crystal; theory; log10 k_fwd (s⁻¹) at 200 °C; log10 k_fwd (s⁻¹) at 300 °C; log10 k_fwd (s⁻¹) at 400 °C; log₁₀(k_−1/s⁻¹), reverse step, per site with θ = 1 for each reacting adsorbate, T = 300 °C
PF(a) → F(a) + P(a) dissociation step on the Ru(0001) facet; harmonic transition-state theory on RPBE//rev-vdW-DF2; 2.9; 4.7; 5.9; 6.3